Simulation summary

| Compound | Space group | Functional | Total magnetic moment per atom [μB/atom] |
|---|---|---|---|
| TlThF5 (thallium thorium fluoride) | P21/m, monoclinic | r2SCAN meta-GGA | 0.00 |